Relaxed structures from a DFT study of O on C's site at the double Shockley stacking fault (6,2) on (0001) in SiC (P63mc)

They can include metastable forms and reference structures, such as a clean host or a free molecule. Learned potentials proposed many of the starting structures, and made any amorphous part.

A guest at one site (C143OSi144), relaxed in r2SCAN:
288
Lattice="9.233 -5.3307 0 0 10.6614 0 -1.5388 0.8884 30.2153" pbc="T T T"
Si 7.635 -2.665 0.014
Si 6.134 0.011 0.004
Si 9.216 -0.033 0.015
Si 3.076 5.307 0.004
Si 9.19 5.306 0.014
Si 1.509 7.945 0.014
Si 4.579 7.999 0.015
Si 2.95 -0.123 0.113
Si 1.369 2.616 0.113
C 4.543 2.623 1.772
C 7.651 -2.678 1.905
C 6.125 -0.012 1.889
C 7.663 2.647 1.88
C -0.033 5.31 1.901
C 3.052 5.311 1.889
C 6.123 5.313 1.88
C 1.506 7.965 1.905
C 4.582 7.978 1.901
C -0.035 10.642 1.901
C 3.032 -0.06 1.956
C 1.464 2.657 1.956
Si 6.116 -1.789 2.531
Si 4.576 0.871 2.499
Si 7.662 0.875 2.523
Si 3.042 3.528 2.499
Si 6.098 3.521 2.469
Si 1.508 6.192 2.531
Si 4.588 6.198 2.523
Si 7.657 6.2 2.529
Si -0.035 8.862 2.529
Si 1.494 0.863 2.558
Si -0.058 3.547 2.564
Si 3.043 8.838 2.564
C 6.121 -1.79 4.424
C 1.505 0.869 4.439
C 4.585 0.877 4.404
C 7.665 0.873 4.417
C -0.04 3.541 4.444
C 3.051 3.533 4.404
C 6.115 3.531 4.385
C 1.51 6.197 4.424
C 4.589 6.202 4.417
C 7.663 6.202 4.422
C -0.031 8.866 4.422
C 3.047 8.856 4.444
Si 3.051 -0.017 5.047
Si 6.124 -0.011 5.04
Si 4.586 2.648 5.035
Si 1.51 2.652 5.047
Si 7.658 2.65 5.034
Si 3.052 5.31 5.04
Si 6.124 5.307 5.034
Si 7.658 -2.682 5.055
Si -0.032 5.318 5.054
Si 1.506 7.974 5.055
Si 4.59 7.975 5.054
Si -0.033 10.643 5.053
C 7.669 -2.68 6.938
C 3.058 -0.012 6.933
C 6.131 -0.011 6.929
C 1.518 2.655 6.933
C 4.594 2.653 6.926
C 7.667 2.655 6.925
C -0.024 5.321 6.938
C 3.056 5.316 6.929
C 6.132 5.314 6.925
C 1.514 7.982 6.938
C 4.596 7.981 6.938
C -0.024 10.648 6.937
Si 4.597 -0.901 7.566
Si 7.671 -0.9 7.566
Si -0.021 1.766 7.566
Si 3.058 1.766 7.564
Si 6.133 1.766 7.562
Si 1.518 4.432 7.566
Si 4.595 4.429 7.562
Si 7.671 4.429 7.564
Si -0.025 7.098 7.567
Si 3.056 7.094 7.566
Si 6.134 7.091 7.567
Si 1.518 9.761 7.566
C 4.604 -0.896 9.458
C 7.679 -0.896 9.458
C -0.013 1.77 9.458
C 3.065 1.77 9.457
C 6.141 1.77 9.456
C 1.525 4.436 9.458
C 4.603 4.434 9.456
C 7.68 4.434 9.458
C -0.016 7.101 9.459
C 3.064 7.099 9.458
C 6.142 7.097 9.459
C 1.526 9.766 9.458
Si 7.682 -2.673 10.083
Si 3.066 -0.007 10.083
Si 6.143 -0.006 10.084
Si 1.527 2.659 10.083
Si 4.604 2.659 10.083
Si 7.68 2.659 10.084
Si -0.013 5.324 10.083
Si 3.066 5.323 10.084
Si 6.143 5.322 10.084
Si 1.526 7.989 10.083
Si 4.604 7.988 10.083
Si -0.013 10.654 10.083
C 7.689 -2.668 11.971
C 3.073 -0.002 11.971
C 6.15 -0.002 11.971
C 1.534 2.663 11.971
C 4.612 2.663 11.971
C 7.689 2.663 11.971
C -0.005 5.328 11.971
C 3.073 5.328 11.971
C 6.15 5.328 11.971
C 1.534 7.993 11.971
C 4.612 7.993 11.971
C -0.005 10.659 11.971
Si 6.152 -1.778 12.599
Si 1.535 0.887 12.598
Si 4.613 0.887 12.599
Si 7.691 0.887 12.599
Si -0.003 3.552 12.598
Si 3.074 3.552 12.599
Si 6.152 3.552 12.599
Si 1.536 6.217 12.598
Si 4.613 6.217 12.599
Si 7.691 6.217 12.599
Si -0.004 8.883 12.599
Si 3.074 8.883 12.598
C 7.698 -4.44 14.487
C 3.082 -1.774 14.486
C 6.159 -1.774 14.486
C 1.543 0.891 14.486
C 4.62 0.891 14.486
C 7.698 0.891 14.487
C 0.004 3.556 14.486
C 3.082 3.556 14.487
C 6.159 3.556 14.487
C 1.543 6.221 14.486
C 4.62 6.222 14.487
C 0.004 8.887 14.487
Si 6.161 -3.55 15.114
Si 1.544 -0.885 15.114
Si 4.622 -0.885 15.114
Si 7.7 -0.885 15.114
Si 0.005 1.78 15.114
Si 3.083 1.78 15.114
Si 6.161 1.78 15.114
Si 1.544 4.445 15.114
Si 4.622 4.446 15.114
Si 7.7 4.445 15.114
Si 0.006 7.111 15.114
Si 3.083 7.111 15.114
C 6.168 -3.546 17.002
C 1.551 -0.881 17.002
C 4.629 -0.88 17.002
C 7.707 -0.881 17.002
C 0.012 1.784 17.002
C 3.09 1.784 17.002
C 6.168 1.784 17.002
C 1.551 4.449 17.002
C 4.629 4.45 17.002
C 7.707 4.449 17.002
C 0.013 7.114 17.002
C 3.091 7.115 17.002
Si 4.631 -2.656 17.629
Si 7.708 -2.657 17.629
Si 0.014 0.008 17.629
Si 3.091 0.008 17.63
Si 6.17 0.008 17.629
Si 1.553 2.673 17.629
Si 4.631 2.673 17.629
Si 7.71 2.673 17.629
Si 0.014 5.338 17.63
Si 3.092 5.339 17.629
Si 6.17 5.339 17.629
Si 1.553 8.004 17.629
C 7.715 -2.653 19.518
C 4.638 -2.65 19.517
C 0.021 0.012 19.518
C 3.098 0.013 19.518
C 6.177 0.013 19.518
C 1.56 2.677 19.517
C 4.638 2.677 19.516
C 7.718 2.676 19.517
C 0.021 5.342 19.518
C 3.099 5.344 19.516
C 6.177 5.343 19.517
C 1.561 8.008 19.518
Si 7.717 -4.429 20.145
Si 3.099 -1.763 20.146
Si 6.179 -1.762 20.146
Si 1.56 0.902 20.145
Si 4.639 0.901 20.144
Si 7.717 0.9 20.146
Si 0.022 3.566 20.145
Si 3.1 3.567 20.143
Si 6.181 3.565 20.14
Si 1.561 6.232 20.144
Si 4.639 6.236 20.14
Si 0.024 8.898 20.146
C 7.726 -4.424 22.033
C 3.105 -1.758 22.035
C 6.187 -1.758 22.035
C 1.566 0.906 22.033
C 4.646 0.904 22.031
C 7.724 0.903 22.035
C 0.029 3.569 22.033
C 3.109 3.572 22.029
C 6.191 3.568 22.024
C 1.567 6.237 22.031
C 4.646 6.243 22.024
C 0.032 8.903 22.035
Si 4.658 4.466 22.643
Si 6.188 -3.534 22.662
Si 1.57 -0.865 22.673
Si 4.647 -0.873 22.665
Si 7.73 -0.873 22.673
Si 0.032 1.795 22.671
Si 3.107 1.792 22.661
Si 6.186 1.792 22.663
Si 1.567 4.46 22.661
Si 7.727 4.461 22.662
Si 0.029 7.126 22.665
Si 3.106 7.126 22.663
C 4.677 4.477 24.519
C 6.197 -3.529 24.554
C 1.575 -0.855 24.574
C 4.652 -0.872 24.559
C 7.742 -0.874 24.574
C 0.038 1.799 24.57
C 3.115 1.799 24.552
C 6.191 1.793 24.559
C 1.577 4.464 24.552
C 7.736 4.466 24.554
C 0.032 7.131 24.559
C 3.109 7.13 24.559
Si 3.142 3.591 25.129
Si 7.731 -4.421 25.188
Si 3.11 -1.753 25.189
Si 6.195 -1.757 25.185
Si 1.577 0.931 25.213
Si 4.648 0.904 25.179
Si 7.731 0.904 25.189
Si 0.056 3.566 25.213
Si 6.199 3.577 25.167
Si 1.568 6.238 25.179
Si 4.659 6.246 25.167
Si 0.037 8.909 25.185
C 3.202 3.626 26.966
C 7.729 -4.422 27.08
C 3.104 -1.751 27.08
C 6.197 -1.757 27.072
C 4.642 0.9 27.067
C 7.73 0.898 27.08
C 1.581 0.954 27.124
C 0.078 3.558 27.124
C 6.214 3.575 27.053
C 1.562 6.236 27.067
C 4.664 6.259 27.053
C 0.038 8.91 27.072
Si 4.645 -2.637 27.699
Si 7.732 -2.65 27.719
Si 0.032 0.025 27.719
Si 3.089 0.03 27.719
Si 6.179 0.014 27.703
Si 4.68 2.687 27.658
Si 7.733 2.676 27.699
Si 1.744 2.784 27.746
Si 0.032 5.326 27.719
Si 6.184 5.347 27.695
Si 3.128 5.375 27.658
Si 1.562 8.01 27.703
C 4.654 2.655 29.55
C 3.087 5.369 29.55
C 7.602 -2.683 29.61
C 3.016 0.045 29.621
C 6.131 -0.008 29.599
C 7.691 2.625 29.594
C 0.008 5.255 29.621
C 6.134 5.319 29.589
C 1.52 7.979 29.599
C 4.58 8.013 29.594
C -0.061 10.591 29.61
O 0.978 2.342 30.017
Si 3.069 3.549 29.992
Si 6.154 3.538 30.21
Si 4.602 6.226 30.21

A guest at one site (C143OSi144), relaxed in r2SCAN:
288
Lattice="9.233 -5.3307 0 0 10.6614 0 -1.5388 0.8884 30.2153" pbc="T T T"
Si 4.616 -2.664 0.001
Si 6.154 0.002 0
Si 7.694 2.666 0.002
Si 6.157 5.332 0
Si 1.539 7.995 0
C 4.617 -2.665 1.895
C 7.726 -2.67 1.897
C 0.012 0.03 1.897
C 3.067 0.029 1.897
C 6.158 -0.001 1.894
C 4.586 2.661 1.897
C 7.695 2.666 1.895
C 0.02 5.307 1.897
C 3.058 5.306 1.897
C 6.153 5.33 1.894
C 1.539 7.999 1.894
O 1.543 2.664 2.382
Si 3.074 -1.768 2.53
Si 6.166 -1.778 2.53
Si 4.621 0.887 2.531
Si 7.7 0.881 2.53
Si 6.146 3.553 2.53
Si 1.539 6.224 2.53
Si 4.611 6.212 2.53
Si 7.691 6.217 2.531
Si 0.005 8.894 2.53
Si 1.54 0.838 2.596
Si -0.042 3.579 2.593
Si 3.122 3.579 2.597
C 7.695 -4.442 4.428
C 3.079 -1.775 4.424
C 6.157 -1.779 4.424
C 4.616 0.889 4.428
C 7.697 0.888 4.424
C 6.155 3.552 4.425
C 1.539 6.218 4.428
C 4.615 6.219 4.425
C 0 8.886 4.424
C 1.539 0.876 4.463
C -0.009 3.559 4.461
C 3.089 3.56 4.464
Si 4.617 -2.665 5.05
Si 7.686 -2.667 5.069
Si 3.084 -0.007 5.069
Si 6.158 -0.001 5.052
Si 1.539 2.665 5.079
Si 4.626 2.664 5.07
Si 7.695 2.665 5.05
Si -0.002 5.339 5.069
Si 3.081 5.339 5.069
Si 6.154 5.33 5.052
Si 1.539 7.998 5.052
Si -0.005 10.654 5.069
C 4.617 -2.665 6.939
C 7.692 -2.668 6.949
C 3.082 -0.001 6.95
C 6.157 -0.001 6.939
C 4.62 2.663 6.95
C 7.695 2.665 6.939
C 0.001 5.334 6.949
C 3.077 5.335 6.95
C 6.154 5.33 6.94
C 1.539 7.998 6.939
C -0.003 10.66 6.95
C 1.539 2.665 6.958
Si 1.539 -0.889 7.577
Si 4.62 -0.89 7.577
Si 7.694 -0.888 7.577
Si -0.002 1.776 7.582
Si 3.08 1.776 7.582
Si 6.159 1.775 7.577
Si 1.539 4.445 7.582
Si 4.617 4.442 7.577
Si 7.691 4.441 7.577
Si 0.001 7.111 7.577
Si 3.078 7.111 7.577
Si 6.153 7.106 7.577
C 1.539 -0.888 9.467
C 4.618 -0.889 9.467
C 7.695 -0.888 9.467
C -0.001 1.777 9.47
C 3.079 1.777 9.47
C 6.157 1.776 9.467
C 1.539 4.444 9.47
C 4.617 4.442 9.467
C 7.693 4.442 9.467
C 0 7.11 9.467
C 3.078 7.11 9.467
C 6.154 7.107 9.467
Si 4.617 -2.665 10.093
Si 7.693 -2.666 10.093
Si -0.001 -0.001 10.093
Si 3.079 -0.001 10.093
Si 6.156 0 10.093
Si 1.539 2.666 10.094
Si 4.618 2.665 10.093
Si 7.694 2.666 10.093
Si 0 5.332 10.093
Si 3.078 5.332 10.093
Si 6.155 5.33 10.093
Si 1.539 7.997 10.093
C 4.617 -2.665 11.978
C 7.694 -2.665 11.977
C 0 0 11.977
C 3.078 0 11.977
C 6.156 0 11.977
C 1.539 2.666 11.978
C 4.617 2.666 11.977
C 7.694 2.666 11.978
C 0 5.331 11.977
C 3.078 5.331 11.977
C 6.156 5.331 11.977
C 1.539 7.996 11.977
Si 7.694 -4.442 12.604
Si 3.078 -1.777 12.605
Si 6.156 -1.777 12.605
Si 1.539 0.888 12.605
Si 4.617 0.889 12.604
Si 7.694 0.889 12.605
Si 0 3.554 12.605
Si 3.078 3.554 12.604
Si 6.156 3.554 12.605
Si 1.539 6.219 12.604
Si 4.617 6.219 12.605
Si 0 8.885 12.605
C 7.694 -4.442 14.489
C 3.078 -1.777 14.49
C 6.155 -1.777 14.49
C 1.539 0.889 14.489
C 4.617 0.889 14.489
C 7.694 0.889 14.49
C 0 3.554 14.489
C 3.078 3.554 14.489
C 6.156 3.554 14.49
C 1.539 6.219 14.489
C 4.617 6.219 14.49
C 0 8.885 14.49
Si 6.155 -3.553 15.116
Si 1.539 -0.888 15.116
Si 4.617 -0.888 15.116
Si 7.694 -0.888 15.116
Si 0 1.777 15.116
Si 3.078 1.777 15.116
Si 6.156 1.777 15.116
Si 1.539 4.443 15.116
Si 4.617 4.443 15.116
Si 7.695 4.443 15.116
Si 0 7.108 15.116
Si 3.078 7.108 15.116
C 6.155 -3.553 17.001
C 1.539 -0.888 17.001
C 4.617 -0.888 17.001
C 7.694 -0.888 17.001
C 0 1.777 17.001
C 3.078 1.777 17.001
C 6.155 1.777 17.001
C 1.539 4.443 17.001
C 4.617 4.443 17.001
C 7.694 4.443 17.001
C 0 7.108 17.001
C 3.078 7.108 17.001
Si 4.617 -2.665 17.627
Si 7.694 -2.665 17.628
Si 0 0 17.628
Si 3.078 0 17.627
Si 6.155 0 17.628
Si 1.539 2.666 17.628
Si 4.617 2.666 17.627
Si 7.694 2.666 17.627
Si 0 5.331 17.628
Si 3.078 5.331 17.628
Si 6.155 5.331 17.628
Si 1.539 7.996 17.628
C 4.617 -2.665 19.513
C 7.694 -2.665 19.513
C 0 0 19.514
C 3.078 0 19.513
C 6.156 0 19.514
C 1.539 2.666 19.513
C 4.617 2.666 19.513
C 7.694 2.666 19.513
C 0 5.331 19.513
C 3.078 5.331 19.514
C 6.155 5.331 19.513
C 1.539 7.997 19.513
Si 7.694 -4.442 20.139
Si 3.078 -1.776 20.138
Si 6.155 -1.777 20.139
Si 1.54 0.889 20.139
Si 4.616 0.889 20.139
Si 7.695 0.89 20.139
Si 0 3.554 20.137
Si 3.078 3.554 20.139
Si 6.155 3.554 20.138
Si 1.539 6.22 20.139
Si 4.617 6.22 20.139
Si 0 8.885 20.139
C 7.693 -4.443 22.024
C 3.078 -1.776 22.023
C 6.154 -1.777 22.024
C 1.54 0.888 22.024
C 4.616 0.889 22.024
C 7.694 0.89 22.024
C 0 3.554 22.022
C 3.079 3.554 22.024
C 6.155 3.554 22.023
C 1.539 6.221 22.024
C 4.617 6.22 22.024
C 0 8.885 22.024
Si 6.155 -3.553 22.656
Si 4.615 -0.887 22.655
Si 7.693 -0.887 22.652
Si 0 1.776 22.652
Si 3.078 1.777 22.656
Si 6.154 1.778 22.655
Si 1.54 4.443 22.652
Si 4.618 4.444 22.655
Si 7.694 4.441 22.655
Si 0 7.108 22.656
Si 3.079 7.109 22.655
Si 1.539 9.772 22.655
C 6.156 -3.553 24.549
C 4.613 -0.886 24.546
C 7.693 -0.887 24.541
C 0 1.775 24.541
C 3.077 1.778 24.549
C 6.152 1.779 24.546
C 1.541 4.444 24.541
C 4.62 4.445 24.547
C 7.694 4.438 24.546
C 0 7.107 24.549
C 3.082 7.11 24.546
C 1.539 9.769 24.546
Si 3.078 -1.776 25.174
Si 6.153 -1.772 25.167
Si 1.536 0.885 25.167
Si 4.615 0.89 25.175
Si 7.689 0.889 25.166
Si 0 3.554 25.156
Si 3.08 3.558 25.167
Si 6.155 3.554 25.174
Si 1.544 6.22 25.166
Si 4.618 6.221 25.175
Si 7.697 6.215 25.166
Si 0 8.883 25.175
C 6.15 -1.77 27.05
C 7.686 0.891 27.05
C 0 3.554 27.039
C 1.547 6.221 27.05
C 7.697 6.212 27.05
C 3.078 -1.776 27.065
C 1.536 0.882 27.05
C 4.613 0.891 27.067
C 3.083 3.56 27.05
C 6.155 3.554 27.065
C 4.619 6.221 27.067
C 0 8.882 27.067
Si 4.619 -2.662 27.696
Si 7.685 -2.67 27.661
Si 0 0 27.69
Si 3.074 0.001 27.696
Si 6.155 0.001 27.691
Si 1.547 2.661 27.662
Si 4.614 2.668 27.696
Si 7.693 2.663 27.696
Si 0 5.342 27.661
Si 3.078 5.332 27.691
Si 6.159 5.332 27.696
Si 1.54 7.994 27.696
C 7.673 -2.677 29.539
C 1.557 2.656 29.541
C 0 5.355 29.539
C 4.618 -2.662 29.596
C 0 0.004 29.593
C 3.074 0.001 29.596
C 6.158 -0.001 29.593
C 4.615 2.669 29.596
C 7.692 2.663 29.596
C 3.075 5.33 29.593
C 6.158 5.331 29.596
C 1.54 7.994 29.596
Si -0.003 3.556 30.036
Si 6.167 -1.782 30.209
Si -1.538 0.902 30.209
Si 1.537 0.903 30.21
Si 3.065 3.549 30.21
Si -1.528 6.213 30.209
Si 1.528 6.212 30.21

A guest at one site (C143OSi144), relaxed in r2SCAN:
288
Lattice="9.233 -5.3307 0 0 10.6614 0 -1.5388 0.8884 30.2153" pbc="T T T"
Si 4.621 -2.653 0.012
Si 7.693 -2.654 0.005
Si 0.003 0.008 0.029
Si 3.076 0.007 0.029
Si 6.151 0.01 0.011
Si 9.229 0.03 -0.002
Si 4.618 2.677 0.006
Si 7.69 2.678 0.012
Si 6.161 5.341 0.011
Si 3.082 5.36 -0.002
Si 1.539 8.007 0.011
O 1.534 3.165 1.676
C 7.728 -2.673 1.888
C 3.102 -0.057 1.9
C 6.152 -0.009 1.896
C 7.673 2.649 1.896
C 4.582 2.658 1.888
C 6.16 5.322 1.896
C -0.014 5.356 1.888
C 3.091 5.352 1.888
C 1.539 7.989 1.894
C 4.639 7.978 1.896
C -0.021 10.609 1.901
Si 6.167 -1.784 2.528
Si 4.601 0.868 2.525
Si 7.677 0.887 2.527
Si 6.144 3.546 2.528
Si -0.03 3.603 2.515
Si 3.104 3.598 2.516
Si 1.539 6.226 2.519
Si 4.633 6.216 2.527
Si 7.71 6.199 2.526
Si -0.009 8.862 2.534
Si 3.087 8.86 2.534
Si 1.543 0.71 2.619
C 6.161 -1.8 4.419
C 4.61 0.863 4.42
C 7.692 0.863 4.421
C 0.021 3.526 4.387
C 3.057 3.525 4.388
C 6.15 3.53 4.419
C 1.539 6.203 4.414
C 4.619 6.194 4.421
C 7.701 6.193 4.42
C -0.008 8.852 4.426
C 3.086 8.852 4.426
C 1.539 0.815 4.49
Si 7.701 -2.692 5.035
Si 6.154 -0.023 5.046
Si 1.539 2.615 5.038
Si 4.611 2.638 5.036
Si 0.006 5.312 5.04
Si 3.073 5.312 5.04
Si 6.157 5.308 5.046
Si 1.539 7.978 5.048
Si 3.083 -0.045 5.073
Si 7.69 2.639 5.05
Si 4.622 7.97 5.05
Si -0.004 10.616 5.073
C 7.701 -2.684 6.925
C 6.155 -0.021 6.934
C 1.539 2.645 6.931
C 4.61 2.647 6.925
C 7.69 2.644 6.937
C 0.002 5.309 6.927
C 3.076 5.309 6.927
C 6.156 5.309 6.934
C 1.539 7.976 6.936
C 4.621 7.974 6.937
C 3.087 -0.026 6.953
C -0.009 10.635 6.953
Si 4.622 -0.911 7.576
Si 7.696 -0.908 7.562
Si 0.001 1.756 7.568
Si 3.077 1.756 7.568
Si 6.151 1.757 7.564
Si 1.539 4.42 7.564
Si 4.615 4.423 7.562
Si 7.689 4.42 7.576
Si -0.001 7.087 7.565
Si 3.079 7.087 7.565
Si 6.16 7.087 7.564
Si 1.539 9.752 7.573
C 4.62 -0.907 9.466
C 7.695 -0.904 9.457
C 0.001 1.761 9.461
C 3.077 1.761 9.461
C 6.153 1.76 9.459
C 1.539 4.427 9.458
C 4.616 4.426 9.457
C 7.691 4.424 9.466
C -0.001 7.091 9.459
C 3.079 7.091 9.459
C 6.158 7.091 9.459
C 1.539 9.756 9.465
Si 7.696 -2.681 10.085
Si 3.079 -0.016 10.087
Si 6.157 -0.016 10.086
Si 7.693 2.648 10.086
Si 1.539 2.65 10.086
Si 4.616 2.65 10.085
Si 0.001 5.315 10.084
Si 3.077 5.315 10.084
Si 6.155 5.315 10.086
Si 1.539 7.979 10.086
Si 4.619 7.979 10.086
Si -0.001 10.645 10.087
C 7.694 -2.677 11.973
C 3.078 -0.012 11.974
C 6.157 -0.012 11.974
C 1.539 2.654 11.974
C 4.617 2.654 11.973
C 7.694 2.652 11.974
C 0 5.319 11.973
C 3.078 5.319 11.973
C 6.155 5.319 11.974
C 1.539 7.983 11.974
C 4.617 7.983 11.974
C 0 10.65 11.974
Si 6.156 -1.788 12.601
Si 1.539 0.877 12.601
Si 4.617 0.878 12.601
Si 7.695 0.877 12.602
Si 0 3.543 12.601
Si 3.078 3.543 12.601
Si 6.155 3.543 12.601
Si 1.539 6.208 12.6
Si 4.616 6.208 12.602
Si 7.694 6.208 12.601
Si 0 8.873 12.601
Si 3.078 8.873 12.601
C 6.156 -1.784 14.489
C 1.539 0.881 14.489
C 4.617 0.881 14.489
C 7.695 0.881 14.49
C 0 3.547 14.489
C 3.078 3.547 14.489
C 6.156 3.547 14.489
C 1.539 6.212 14.489
C 4.616 6.212 14.49
C 7.694 6.212 14.489
C 0 8.877 14.489
C 3.078 8.877 14.489
Si 4.617 -0.895 15.116
Si 7.694 -0.895 15.116
Si 0 1.77 15.116
Si 3.078 1.77 15.116
Si 6.156 1.77 15.116
Si 1.539 4.436 15.116
Si 4.617 4.436 15.116
Si 7.694 4.436 15.116
Si 0 7.101 15.116
Si 3.078 7.101 15.116
Si 6.155 7.101 15.116
Si 1.539 9.766 15.116
C 4.617 -0.891 17.005
C 7.694 -0.891 17.005
C 0 1.774 17.005
C 3.078 1.774 17.005
C 6.156 1.774 17.005
C 1.539 4.44 17.005
C 4.617 4.44 17.005
C 7.695 4.44 17.005
C 0 7.105 17.005
C 3.078 7.105 17.005
C 6.156 7.105 17.005
C 1.539 9.77 17.005
Si 7.694 -2.667 17.631
Si 3.078 -0.002 17.631
Si 6.156 -0.002 17.631
Si 1.539 2.663 17.631
Si 4.617 2.663 17.631
Si 7.694 2.664 17.631
Si 0 5.329 17.631
Si 3.078 5.329 17.631
Si 6.156 5.329 17.631
Si 1.539 7.994 17.631
Si 4.617 7.994 17.631
Si 0 10.66 17.631
C 4.617 -2.663 19.52
C 7.694 -2.663 19.52
C 0 0.002 19.52
C 3.078 0.002 19.52
C 6.155 0.002 19.52
C 1.539 2.667 19.52
C 4.617 2.667 19.52
C 7.695 2.668 19.52
C 0 5.333 19.52
C 3.078 5.333 19.52
C 6.156 5.333 19.52
C 1.539 7.998 19.52
Si 7.694 -4.439 20.146
Si 3.078 -1.774 20.146
Si 6.156 -1.774 20.146
Si 1.539 0.891 20.146
Si 4.616 0.891 20.146
Si 7.694 0.891 20.146
Si 0 3.556 20.146
Si 3.078 3.556 20.146
Si 6.156 3.557 20.146
Si 1.539 6.222 20.146
Si 4.617 6.222 20.146
Si 0 8.888 20.146
C 7.695 -4.435 22.035
C 3.078 -1.769 22.034
C 6.156 -1.771 22.035
C 1.539 0.895 22.035
C 4.616 0.895 22.034
C 7.694 0.895 22.034
C 0 3.56 22.035
C 3.078 3.56 22.035
C 6.155 3.561 22.034
C 1.539 6.226 22.034
C 4.617 6.226 22.034
C 0 8.892 22.035
Si 6.156 -3.547 22.666
Si 1.539 -0.88 22.667
Si 4.618 -0.881 22.666
Si 7.694 -0.881 22.665
Si 0 1.784 22.666
Si 3.077 1.784 22.666
Si 6.154 1.785 22.664
Si 1.539 4.449 22.665
Si 4.616 4.45 22.666
Si 7.694 4.45 22.667
Si 0 7.116 22.664
Si 3.079 7.116 22.664
C 6.157 -3.543 24.561
C 1.54 -0.876 24.562
C 4.619 -0.877 24.561
C 7.694 -0.877 24.559
C 0 1.788 24.561
C 3.077 1.788 24.561
C 6.153 1.79 24.556
C 1.539 4.454 24.559
C 4.615 4.453 24.561
C 7.694 4.455 24.562
C 0 7.12 24.558
C 3.08 7.121 24.556
Si 7.695 -4.429 25.188
Si 3.08 -1.764 25.183
Si 6.158 -1.766 25.186
Si 1.539 0.901 25.188
Si 4.617 0.9 25.184
Si 7.691 0.903 25.177
Si 0 3.566 25.181
Si 3.076 3.565 25.186
Si 6.154 3.566 25.183
Si 1.542 6.234 25.177
Si 4.617 6.231 25.184
Si 0 8.898 25.185
C 7.696 -4.425 27.08
C 3.081 -1.761 27.07
C 6.159 -1.763 27.077
C 1.538 0.906 27.08
C 4.616 0.903 27.072
C 7.688 0.909 27.061
C 0 3.574 27.072
C 3.074 3.567 27.077
C 6.152 3.57 27.07
C 1.545 6.24 27.061
C 4.617 6.233 27.072
C 0 8.901 27.072
Si 4.618 -2.652 27.705
Si 7.699 -2.648 27.71
Si 0 0.015 27.713
Si 3.078 0.015 27.708
Si 6.155 0.016 27.703
Si 1.534 2.683 27.71
Si 4.616 2.679 27.705
Si 7.692 2.685 27.7
Si 3.078 5.347 27.703
Si 6.155 5.345 27.708
Si 0 5.365 27.677
Si 1.542 8.015 27.701
C 4.621 -2.655 29.598
C 7.711 -2.64 29.626
C 0 0.015 29.605
C 3.076 0.014 29.599
C 6.156 0.014 29.597
C 1.522 2.691 29.627
C 4.612 2.676 29.598
C 7.689 2.688 29.592
C 3.078 5.345 29.597
C 6.158 5.345 29.6
C 0 5.381 29.556
C 1.544 8.018 29.593
Si -0.001 3.627 30.144
